Calculated properties

compound & space group & system & functional & calculated minimum direct band gap [eV] \\
\hline
VTaO$_5$ & Cm & ε_[100] = +4.5%, uniaxial & SCAN & 1.905 \\
ordered Ge$_{0.25}$Si$_{0.75}$ & Pmn2$_1$ & - & GGA-PBE & 0.452 \\
ordered Ba$_{0.75}$Ca$_{0.25}$H$_2$ & Pm-3m & - & HSE06@PBE & 1.357 \\
ordered In$_{0.6}$Al$_{0.4}$As & R3m & +2% (0001) biaxial strain & HSE & 0.925 \\